Simulation summary

We ran optB88-vdW//r2SCAN+rVV10 on the reaction O-H* + HfCl4 → O-HfCl3* + HCl at a full inhibitor layer of benzotriazole (bound by benzotriazole + OH* → C6H4N3* + H2O; 4.2 per nm²), less one molecule per cell, on a-HfO2 (6.7 OH/nm²) (A = 1.19 nm² per cell) (remark: not checked against measurements; one patch of a glass that a learned potential made) and found that its reaction energy from the separated reactants to the separated products is -0.60 eV.